formula  symmetry  system  theory  remark  calculated smallest direct gap [eV]
Mg3CdO4  Pm-3m  (110) in-plane biaxial strain of -1%  HSE06  -  4.791
Hf2GeO6  P-3m1  -  HSE06  -  3.817
BaAlGeH  P3m1  -  GW (G0W0@PBE)  -  1.465
LiPTeO6  Imma  -  r2SCAN  -  2.740
InAlPSb  Pmm2  (010) in-plane biaxial strain of -0.75%  GW (G0W0@PBE)  -  0.683
LiAsCr4O8  I-4m2  -  PBEsol  -  0.826
Mg2Zn3CdO6  Cm  uniaxial [010] strain of +3%, laterally clamped  PBEsol  -  1.141
natroxalate (NaCO2)  -  -  WC  -  3.367
PbSn4Te5  I4/mmm  (100) in-plane biaxial strain of +3%  rSCAN  doubtful: the gap is so narrow that the bands may be crossed or inverted  0.256
Ti3SnS8  -  two-dimensional (2D) nanosheet, at the lattice parameters of Zr3SnS8  HSEsol  -  0.507
PbCdSe2O6  Pm  -  r2SCAN  -  3.387
W3MoSe4Te4  Pmm2  +1.5% biaxial strain in the (010) plane  PBE0@PBE  -  1.913